Simulation summary

Within GGA-PBEsol, a (010) thin film of SrNiF₄ (about 7 Å thick (on the ordered crystal's own axes), with H for the outermost F) is found to have a VBM depth below vacuum of 5.0 eV.

Within vdW-DF2, the (112̄0) facet of RbPtO₆I [P312, no. 149] (5.2 Å film) is found to have a VBM depth below vacuum of 5.9 eV.

Within r²SCAN+SOC, the (112̄0) facet of LiYPo₂ [R3̄m, no. 166] (13.1 Å film) is found to have a VBM depth below vacuum of 4.3 eV.

Within r²SCAN, the (11-20) surface of Na2SrO2 [P-3m1] (5.6 Å film) is found to have a VBM depth below vacuum of 3.6 eV.